Computed values

compound	symmetry	system	functional	remark	formation energy [eV]
WMoN2	Pmm2	neutral Mo vacancy, 32-atom cell, from the pure elements	PBE	-	-1.48
S6Se2Sn3Ti	Cm, monoclinic	neutral S-on-Sn antisite defect (next to 5 S and 1 Se), relative to the pure elements, supercell of 24 atoms	LDA	doubtful: it includes the strain energy of another functional's geometry	2.19